Simulation summary

When ScV2N2Br (P-6m2) is calculated with DFT-PBEsol, the bulk modulus is 164 GPa.

When hexagonal gallium nitride (+3% biaxial (11-20) strain at constant perpendicular cell length) is calculated with MACE-MPA-0+D3(BJ) (machine-learned potential), the lowest optical phonon at the zone centre (negative if imaginary) is 136.5 cm⁻¹.

When ordered HgS0.125Te0.875 (Pmmm) is calculated with DFT-PBEsol, the formation energy is -0.05 eV per atom.

When Li2MnO2 (P-3m1) (+1.5% uniaxial strain along [0001], other dimensions held) is calculated with rigid-ion Morse (force field) (remark: without LO-TO splitting), the highest zone-center phonon is 621 cm⁻¹.

When Sr3ZrHfTiO9 (Amm2) (at 6 GPa) is calculated with DFT (LDA), the volume is 12.5 Å³ per atom.

When MgSc7 (P-6m2) ((0001) plane strained biaxially by +1.2%) is calculated with DFT (LDA), the strain normal to the (0001) plane is -0.691 %.

When Ge3Sc2Se3Te3 (C2/m) (pressure: 1 GPa) is calculated with DFT-PBE, the longest distance from Te to its first shell of neighbours is 3.013 Å and the change in volume is -1.980 %.

We ran DFT-PBE on Cs2AgAsCl6 (Fm-3m) (in the Cs2AgSbCl6 lattice) and found that its lowest optical phonon at the zone centre (negative if imaginary) is -38.05 cm⁻¹, its mean electronic relative permittivity is 4.337, its long-wavelength refractive index (mean over directions) is 2.083 and its birefringence (extraordinary less ordinary index) is 0.000.